MnRu2Al [I4/mmm], (001) in-plane biaxial strain of -3%, no out-of-plane cell relaxation / PBEsol / magnetic moment per atom: 0.00 μ_B/atom
L12 Fe3Ni / PBEsol / magnetic moment per atom: 1.55 μ_B/atom